First-principles data

1. (101) surface of α-cristobalite SiO2 with a single-silanol density of 4.9 nm⁻², surface O atom (bonded to Si, and to La of the adsorbate; level with the adsorbate-free surface's top heavy atom) beside the adsorbed product of the step O-La(C5H5)2* + O3 → O-La(C5H5)(C5H5O3)* (earlier: LaCp3 binds at O-H and loses Cp as CpH), at a coverage of 0.61/nm²: HSE06 ΔSCF on r2SCAN+rVV10 geometries (remark: its lab check passed, but had no case like this; the product may have lower forms) BE(O 1s) relative to E_vac of the surface prior to adsorption (single-line experimental calibration) 535.62 eV, ΔBE(O 1s) vs. the substrate peak -2.33 eV
2. polar orthorhombic hafnia in Pca21, no. 29, (F_O–Y_Hf) defect complex, charge -1, spin 1/2, on the O site with 3 Hf at a mean 2.10 Å, about C1 symmetry, nucleus: Hf with 6 O at 2.07 to 2.40 Å and 1 F at 2.16 Å, with the most spin: HSE (remark: hardly checked against measurements for such a metal; this charge is never the stable one; the electron may be partly the host's own; the orbital term is left out, and may be large; the isotropic part lacks core polarization) isotropic hyperfine coupling constant of ¹⁷⁷Hf -1.46 MHz, ¹⁷⁷Hf anisotropic hyperfine parameter b (A∥ = a + 2b) 7.08 MHz